Calculated properties

crystal, space group, case, method, result
AlAuS2, #122, -, PET-OMAD-S (machine-learned potential), lowest Γ-point phonon frequency excluding acoustic modes (imaginary reported as negative) -41.08 1/cm
La3CSb, #221, -, LDA, V/N 26.7 Å3/atom
Cd2Zn2STe3, #5, -, GGA-PBEsol, vL (polycrystal) 3.682 km/s; polycrystalline transverse sound velocity 1.865 km/s; Debye temperature ΘD from the average sound velocity 204.2 K
Al2CuPt, #67, -, r²SCAN, λ 0.284; electron mean free path at 300 K 14.59 nm
Mg3Zn2Se5, I-4m2, +3% uniaxial strain along [110], r2SCAN+D3(BJ), total (electronic + ionic) dielectric constant 7.7
cubic CsCdCl3, Pm-3m, -, r²SCAN, hole eff. mass (directional harmonic avg.) 0.617 m0
Mo4AlSnC2, P-6m2, -, LDA, V/N 13.6 Å3/atom
AlHfIr2, Fm-3m, on the lattice of MgHfIr2, r²SCAN, computed bandgap energy 0.00 eV